compound; symmetry; functional; computed band gap E_g [eV]
cubic Bi12MoO20; I23; PBEsol; 0.0
trigonal Hf2(CN2)N2; P-3m1; HSE06; 3.6